First-principles data

formula & space group & method & remark & lowest zone-center optical phonon frequency (negative if imaginary) [1/cm] \\
\hline
ordered Mg$_{0.5}$Zn$_{0.5}$Ti & P4mm, tetragonal & MACE-MPA-0 (machine-learned potential) & doubtful: it relaxed to a cell whose proportions differ from the given one's by over 8% & 117.5 \\